First-principles data

Formula; Space group; System; Functional; Remark; Result
gas-phase dissociative electron attachment e⁻ + SiCpH3 → SiCpH2⁻ + H; -; -; r²SCAN-D4//ωB97X-D3(BJ); not checked against measurements; 0 K thermochemical limit for the reaction 2.21 eV
2H-WSe₂ (space group P63/mmc) doped with 2.0×10²¹ cm⁻³ oxygen occupying 6.25% of the selenium sites; -; bulk layered structure, periodically repeated neutral impurities, r2SCAN+rVV10 lattice of the pure host, spin-orbit coupling not included; r²SCAN on r²SCAN+rVV10 geometries; not checked against measurements; ratio of free-carrier concentration in the host bands to dopant concentration 0.00
hydroxylated (1̄11)-oriented monoclinic HfO₂ surface with 2.3 × 10¹⁴ terminal and 2.3 × 10¹⁴ bridging OH per cm²; -; loss peak (mostly the O-H stretch of OH bonded to Hf) in the infrared difference spectrum (after less before, reacting groups only, field normal to the surface, 20 cm-1 line width) of the step O-H* + Si2Cl6 → O-Si(SiCl3)Cl2* + HCl (SiCl3 = trichlorosilyl), in-plane cell area of 1.3 nm²; r²SCAN+rVV10; "not checked against measurements; the product may have lower forms"; lost infrared intensity, normalised to one cell and quoted for a single line of matching height 13 km/mol
post-reactive complex in the gas-phase reaction of AlHF₂ with H₂ to give AlH₂F and HF; -; spin-zero state; PW6B95-D3(BJ)//ωB97X-D3(BJ); not checked against measurements; enthalpy relative to the separated reactants at 298 K 124.5 kJ/mol
ordered Hf₀.₅Zr₀.₅O₂; Pc; tungsten-lanthanum pair (W_Hf–La_Zr), polar orthorhombic phase, Hf and Zr in alternate (001) planes, charge 0, spin 1/2, about C1 symmetry, nucleus: Zr with 7 O at 2.03 to 2.26 Å, 3.48 Å from the atom with the most spin; PBEsol on HSE06 geometries; not checked against measurements; ⁹¹Zr nuclear quadrupole coupling constant (NQCC) 16.2 MHz
Ta; Im-3m; Sc migration by the vacancy mechanism, on Ta's site, paired with a vacancy of Ta; optB86b-vdW on r²SCAN geometries; the same calculation in r2SCAN missed its lab check on differences between solutes; "Q with thermal equilibrium vacancies 3.46 eV; diffusion activation energy at constant vacancy concentration 0.27 eV"
clean Ir(111); -; "band of the antisymmetric C-H stretch of CH3 bonded to Al and Ir (the higher in wavenumber of 2 such; one mode per cell) at the reacting site before the step Cl* + AlMe2* → AlMe2Cl (earlier: AlMe2Cl monomer dissociates at its bond to Cl), in-plane cell area of 1.0 nm²"; r²SCAN+rVV10; not checked against measurements; IIR per cell (E ⊥ surface) 0.0 km/mol
Ta(CH₃O)(CH₃)₂Cl₂ + CH₃OH → Ta(CH₃O)₂(CH₃)Cl₂ + CH₄ TS (protolysis, gas phase); -; on the singlet surface; ωB97X-D3(BJ); -; "d(H–C) of the forming bond 1.45 Å; MBO of the forming H–C bond 0.37"
WSi2; I4/mmm; Fe migration by the vacancy mechanism, on W's site, paired with a vacancy of W; DFT (r2SCAN); "not checked against measurements; may not be converged with the cell's size"; binding energy of the solute–vacancy pair (positive values mean binding) 0.14 eV
H_i in a-In-W-O (In:W = 14:1); -; sample #2 (156 atoms), Fermi level at the CBM, relative to ½H₂; DFT (r2SCAN); "a learned potential made the glass; not checked against measurements"; "formation energy of the most favorable site in the +1 charge state -1.23 eV; defect formation energy at the lowest-energy site (q = -1, only the hydride counted for q = -1) 0.76 eV"
amorphous In-Ga-Zn oxide (In:Ga:Zn = 5:1:6); -; O atom (bonded to 2 In and 2 Zn at 1.97 to 2.33 Å), defect-free, quenched sample 5; HSE06 on r²SCAN geometries; "such values missed their lab check; a learned potential made the glass; the sign means little, as η is near 1"; C_Q(¹⁷O) -3.11 MHz
surface reaction AlH(CH₃)₂* → Al(CH₃)₂* + H* over Al-terminated RuAl(100) with a preadsorbed cyclopentadienyl density of 3.1 per nm²; -; in-plane cell area 1.61 nm²; RPBE//rev-vdW-DF2; any barrier to entering the layer is left out; apparent activation barrier, referenced to the gas-phase reactant 1.01 eV